Computed values

Crystal & Space group & experiment & Theory & Remark & Result \\
\hline
strontium & Fm-3m & - & r2SCAN+rVV10 & - & largest site-resolved magnetic moment 0.06 μ_B; μ_0M_s 0.04 T; magnitude of the spin polarisation P at the Fermi energy 3 %; energy gain of the FM state over the most stable alternative spin configuration 7.9 meV per magnetic atom \\
Ru$_2$SnTe & Pmn2$_1$ & - & r2SCAN+rVV10 & the magnetic order is undecided & largest site-resolved magnetic moment 0.38 μ_B; μ_0M_s 0.00 T; magnitude of the spin polarisation P at the Fermi energy 0.00 %; energy gain of the FM state over the most stable alternative spin configuration -1 meV per magnetic atom \\
CuZnGeO$_4$ & C222$_1$ & - & HSE06 & the magnetic order is undecided & largest site-resolved magnetic moment 0.76 μ_B; μ_0M_s 0.16 T; energy gain of the FM state over the most stable alternative spin configuration 0.0 meV per magnetic atom \\
MgCo$_8$CdB$_8$ & P2/c & - & r²SCAN & - & largest site-resolved magnetic moment 0.96 μ_B; μ_0M_s 0.00 T; magnitude of the spin polarisation P at the Fermi energy 0.00 %; energy gain of the FM state over the most stable alternative spin configuration -32 meV per magnetic atom \\
Y$_3$O & P6$_3$22 & - & r²SCAN & - & largest site-resolved magnetic moment 0.14 μ_B; μ_0M_s 0.00 T; magnitude of the spin polarisation P at the Fermi energy 0.00 % \\
LiMgAl$_4$V$_6$O$_{16}$ & C222$_1$ & - & r²SCAN & - & largest site-resolved magnetic moment 1.79 μ_B; μ_0M_s 0.00 T; energy gain of the FM state over the most stable alternative spin configuration -65 meV per magnetic atom \\
Ba$_3$(O$_2$)$_4$ & P-1 & - & r²SCAN & - & largest site-resolved magnetic moment 0.55 μ_B; μ_0M_s 0.00 T; energy gain of the FM state over the most stable alternative spin configuration -2.3 meV per magnetic atom \\
PdF2 & I4/m & - & r²SCAN & - & largest site-resolved magnetic moment 1.36 μ_B; μ_0M_s 0.00 T; energy gain of the FM state over the most stable alternative spin configuration -65 meV per magnetic atom \\
CoRuCu & P3m1 & - & r²SCAN & the magnetic order is undecided & largest site-resolved magnetic moment 1.99 μ_B; μ_0M_s 0.00 T; magnitude of the spin polarisation P at the Fermi energy 0.00 %; energy gain of the FM state over the most stable alternative spin configuration -1 meV per magnetic atom \\
Rh$_2$Ti$_3$Se$_7$S & Cm & - & r²SCAN & - & largest site-resolved magnetic moment 0.70 μ_B; μ_0M_s 0.00 T; energy gain of the FM state over the most stable alternative spin configuration -2 meV per magnetic atom \\
CoPt$_3$ & Pm-3m & ordered moment 1.64 μB (Cu3Au type, for Co, atomically ordered), saturation magnetisation 0.377 T & r²SCAN & - & largest site-resolved magnetic moment 2.30 μ_B; μ_0M_s 0.62 T; magnitude of the spin polarisation P at the Fermi energy 8 %; energy gain of the FM state over the most stable alternative spin configuration 50 meV per magnetic atom \\
CoRh6Pd & Fm-3m & - & r²SCAN & - & largest site-resolved magnetic moment 2.34 μ_B; μ_0M_s 0.58 T; magnitude of the spin polarisation P at the Fermi energy 7 %; energy gain of the FM state over the most stable alternative spin configuration 98.6 meV per magnetic atom \\
KLaCo$_4$Ge$_2$As$_2$ & P4/mmm & - & r²SCAN & - & largest site-resolved magnetic moment 1.32 μ_B; μ_0M_s 0.00 T; magnitude of the spin polarisation P at the Fermi energy 0.00 %; energy gain of the FM state over the most stable alternative spin configuration -33 meV per magnetic atom \\
Ag5CrF8 & P21/c & - & r²SCAN & the magnetic order is undecided & largest site-resolved magnetic moment 2.41 μ_B; μ_0M_s 0.17 T; energy gain of the FM state over the most stable alternative spin configuration 0.0 meV per magnetic atom \\
Co$_2$Ni$_5$Al & I4/mmm & - & r²SCAN & - & largest site-resolved magnetic moment 2.01 μ_B; μ_0M_s 0.82 T; magnitude of the spin polarisation P at the Fermi energy 56 %; energy gain of the FM state over the most stable alternative spin configuration 9 meV per magnetic atom \\
Nd5Zn4Cl2 & I4/mmm & - & r2SCAN+rVV10 & 4f moments left out; the magnetic order is undecided & largest site-resolved magnetic moment 0.08 μ_B; μ_0M_s 0.02 T; magnitude of the spin polarisation P at the Fermi energy 10 %; energy gain of the FM state over the most stable alternative spin configuration 2 meV per magnetic atom \\
MoCrAl$_3$Si & P2/c & - & r²SCAN & - & largest site-resolved magnetic moment 2.68 μ_B; μ_0M_s 0.00 T; magnitude of the spin polarisation P at the Fermi energy 0.00 %; energy gain of the FM state over the most stable alternative spin configuration -170 meV per magnetic atom \\
MgCoMnGeO6 & R3 & - & HSE06 & - & largest site-resolved magnetic moment 2.58 μ_B; μ_0M_s 0.00 T; energy gain of the FM state over the most stable alternative spin configuration -30 meV per magnetic atom \\
Eu$_3$Sc$_4$O$_9$ & R3 & - & r²SCAN & - & largest site-resolved magnetic moment 6.70 μ_B; μ_0M_s 1.13 T; energy gain of the FM state over the most stable alternative spin configuration 4.4 meV per magnetic atom \\
Yb$_2$Mo$_3$O$_{12}$ & P-42$_1$m & - & r²SCAN & the magnetic order is undecided & largest site-resolved magnetic moment 0.95 μ_B; μ_0M_s 0.08 T; energy gain of the FM state over the most stable alternative spin configuration 0.0 meV per magnetic atom \\
Au8RuV7O32 & Cmm2 & - & r2SCAN+U+rVV10 & - & largest site-resolved magnetic moment 1.16 μ_B; μ_0M_s 0.00 T; energy gain of the FM state over the most stable alternative spin configuration -15.2 meV per magnetic atom \\
La$_2$BC & C2/m & - & r²SCAN & the magnetic order is undecided & largest site-resolved magnetic moment 0.03 μ_B; μ_0M_s 0.02 T; magnitude of the spin polarisation P at the Fermi energy 0.00 % \\
Fe$_4$SiSb & P4/mmm & - & r²SCAN & - & largest site-resolved magnetic moment 2.62 μ_B; μ_0M_s 0.00 T; magnitude of the spin polarisation P at the Fermi energy 0.00 %; energy gain of the FM state over the most stable alternative spin configuration -11 meV per magnetic atom \\
alpha-TiO & C2/m & - & r²SCAN & the magnetic order is undecided & largest site-resolved magnetic moment 0.23 μ_B; μ_0M_s 0.00 T; magnitude of the spin polarisation P at the Fermi energy 0.00 %; energy gain of the FM state over the most stable alternative spin configuration -3 meV per magnetic atom \\